| Formula | Space group | System | Method | Remark | Maximum site-projected spin moment [Bohr magnetons] |
|---|---|---|---|---|---|
| FePd₂Zn | - | (110) thin film, ≈8 Å thick, Zn → In substitution at the outermost Zn sites | DFT-PBEsol | - | 3.125 |
| cubic Sr₂TiRuO₆ | Fm3̄m, no. 225 | - | DFT (LDA) | - | 0.000 |
| rhombohedral MnNiF₆ | R3̄, no. 148 | - | AM05 | - | 2.435 |
| monoclinic V₂MnBr₆ | C2/m, no. 12 | atomically thin sheet, 2 layers thick | optB86b-vdW | not the ground state | 4.404 |